interstitial H near the interface of amorphous Al2O3 on SnO(001) (0.2 Å into SnO off interface 1, relaxed to 1 O bond(s) at charge +1 and to 1 Sn bond(s) at charge -1) was studied in HSE06+D3(BJ) (remark: one site in one model; shallow levels aren't counted), where its stable charge from the valence band maximum to the conduction band minimum of SnO equals 1 e.